[r2SCAN] AsGeTa [P4/nmm]: mean interband ε2 from 800 to 2500 nm = 13
[r2SCAN] Zr2Pd2In intermetallic [P4/mbm]: mean interband ε2 from 800 to 2500 nm = 34